Calculated properties

- NiAgCu₄Al₂ (space group R3m): r2SCAN V/N 12.6 Å³ per atom